According to r2SCAN, the C-vacancy pair (C(Si)–V(O)) in α-quartz O₂Si (charge +2, C1 symmetry, local vibrational mode: the highest of 2 found about its light atoms, mainly a stretch of O-C) (remark: its lab check passed, but had no case like this; further local modes may be missing) has a change in harmonic wavenumber when the defect's carbon-12 atom is replaced by carbon-13 of -39.2 cm⁻¹ and a Δω_harm (¹⁶O → ¹⁸O at an O site 1.27 Å from the defect C) of -18.6 cm⁻¹.